Computed values

## MnFeNi6 (P4/mmm)
PET-OMat-S (machine-learned potential) results
lowest optical phonon at the zone centre (negative if imaginary): 156.4 cm⁻¹